First-principles data

compound, symmetry, case, theory, remark, result
ferroelectric LiTaO3, R3c, As on Li's site, DD-RSH-CAM, this charge state isn't settled, "distance from the As atom to its nearest neighbour, O (charge +4) 1.80 Å; displacement of the As atom from the lattice site (charge +4) 0.29 Å; distance from the As atom to its nearest neighbour, O (charge +2) 1.88 Å; displacement of the As atom from the lattice site (charge +2) 0.29 Å"
MgAl₂O₄ spinel, -, As-on-Mg substitution, DD-RSH-CAM, -, "distance from the As atom to its nearest neighbour, O (charge -1) 2.02 Å; displacement of the As atom from the lattice site (charge -1) 0.58 Å"
ceria (CeO₂), Fm-3m, As-on-O substitution, DD-RSH-CAM, this charge state isn't settled, "distance from the As atom to its nearest neighbour, O (charge +1) 1.87 Å; displacement of the As atom from the lattice site (charge +1) 0.29 Å; distance from the As atom to its nearest neighbour, Ce (charge -1) 2.61 Å; displacement of the As atom from the lattice site (charge -1) 0.00 Å"
B-Ta2O5, C2/c, interstitial As, HSE06, -, "distance from the As atom to its nearest neighbour, O (charge +5) 1.79 Å; distance from the As atom to its nearest neighbour, O (charge +3) 1.82 Å; distance from the As atom to its nearest neighbour, O (charge -1) 2.02 Å"
ferroelectric orthorhombic ZrO₂, -, "As-on-O substitution, site 4a, local environment Zr: 3, O: 1, mean bond length at the site 2.23 Å", DD-RSH-CAM, -, "distance from the As atom to its nearest neighbour, O (charge +5) 1.77 Å; displacement of the As atom from the lattice site (charge +5) 1.62 Å; distance from the As atom to its nearest neighbour, O (charge +3) 1.82 Å; displacement of the As atom from the lattice site (charge +3) 1.28 Å; distance from the As atom to its nearest neighbour, O (charge +1) 1.87 Å; displacement of the As atom from the lattice site (charge +1) 0.76 Å"
cubic Y₂O₃, -, As-on-O substitution, r²SCAN, -, "distance from the As atom to its nearest neighbour, O (charge +5) 1.78 Å; displacement of the As atom from the lattice site (charge +5) 2.23 Å; distance from the As atom to its nearest neighbour, O (charge +3) 1.85 Å; displacement of the As atom from the lattice site (charge +3) 2.19 Å; distance from the As atom to its nearest neighbour, O (charge +1) 1.92 Å; displacement of the As atom from the lattice site (charge +1) 1.36 Å"
monoclinic HfO₂, P2₁/c, interstitial As atom, r²SCAN, -, "distance from the As atom to its nearest neighbour, O (charge +5) 1.76 Å; distance from the As atom to its nearest neighbour, O (charge +3) 1.75 Å; distance from the As atom to its nearest neighbour, O (charge -1) 1.93 Å; distance from the As atom to its nearest neighbour, Hf (charge -3) 2.47 Å"
beta-Ga₂O₃, C2/m, "As-on-Ga substitution, 4i Wyckoff site, 6 O neighbours, mean distance 2.00 Å", r²SCAN, -, "distance from the As atom to its nearest neighbour, O (charge +2) 1.82 Å; displacement of the As atom from the lattice site (charge +2) 0.03 Å; distance from the As atom to its nearest neighbour, O (charge 0) 1.98 Å; displacement of the As atom from the lattice site (charge 0) 0.06 Å"
HfZrO4, P-1, "As on O's site, an ordered alloy, on the 2i site with 1 Hf + 2 Zr + 1 O neighbours at a mean 2.20 Å", r²SCAN, -, "distance from the As atom to its nearest neighbour, O (charge +5) 1.78 Å; displacement of the As atom from the lattice site (charge +5) 1.90 Å; distance from the As atom to its nearest neighbour, O (charge +3) 1.83 Å; displacement of the As atom from the lattice site (charge +3) 1.33 Å; distance from the As atom to its nearest neighbour, O (charge +1) 2.00 Å; displacement of the As atom from the lattice site (charge +1) 1.35 Å"
hafnon (HfSiO₄), -, As-on-O substitution, DD-RSH-CAM, -, "distance from the As atom to its nearest neighbour, O (charge +5) 1.68 Å; displacement of the As atom from the lattice site (charge +5) 1.43 Å; distance from the As atom to its nearest neighbour, O (charge +3) 1.81 Å; displacement of the As atom from the lattice site (charge +3) 1.18 Å; distance from the As atom to its nearest neighbour, O (charge +1) 1.90 Å; displacement of the As atom from the lattice site (charge +1) 0.81 Å"
ZnO, -, interstitial As atom, r²SCAN, -, "distance from the As atom to its nearest neighbour, O (charge +3) 1.80 Å; distance from the As atom to its nearest neighbour, O (charge +1) 1.88 Å; distance from the As atom to its nearest neighbour, O (charge 0) 1.79 Å"
ferroelectric LiNbO₃, R3c, interstitial As atom, r²SCAN, -, "distance from the As atom to its nearest neighbour, O (charge -1) 2.05 Å"
tausonite (SrTiO₃), -, interstitial As atom, HSE06, this charge state isn't settled, "distance from the As atom to its nearest neighbour, O (charge +5) 1.67 Å; distance from the As atom to its nearest neighbour, O (charge +3) 1.87 Å; distance from the As atom to its nearest neighbour, O (charge -1) 1.85 Å"
B-Nb₂O₅, -, interstitial As atom, DD-RSH-CAM, -, "distance from the As atom to its nearest neighbour, O (charge +5) 1.78 Å; distance from the As atom to its nearest neighbour, O (charge +3) 1.80 Å; distance from the As atom to its nearest neighbour, O (charge +2) 1.76 Å; distance from the As atom to its nearest neighbour, O (charge -1) 2.00 Å"
rhombohedral BaTiO3, R3m, As on Ti's site, r²SCAN, -, "distance from the As atom to its nearest neighbour, O (charge +1) 1.83 Å; displacement of the As atom from the lattice site (charge +1) 0.09 Å; distance from the As atom to its nearest neighbour, O (charge -1) 1.85 Å; displacement of the As atom from the lattice site (charge -1) 0.31 Å"